DFT results

| Crystal | System | Method | Remark | BE(N 1s) relative to the Fermi edge with single-line experimental calibration [eV] | N 1s core-level shift with respect to the substrate line [eV] | Initial-state term of ΔE$_B$(N 1s) relative to the substrate line [eV] | Screening component of the substrate-referenced nitrogen 1s binding-energy shift [eV] |
|---|---|---|---|---|---|---|---|
| bare θ-TaN(0001), ending in Ta | N atom (in C4H12NSi; bonded to 2 C and Si, and to Ta of the surface) of reacted SiMe2(NMe2)2 (split into C4H12NSi (on Ta) and C2H6N (on Ta)), θ = 1.12 nm⁻² | r²SCAN ΔSCF on r²SCAN+rVV10 geometries | its lab check passed, but had no case like this; the surface is metastable, as it has a lower form; other products may be lower | 399.04 | 1.14 | 0.36 | 0.78 |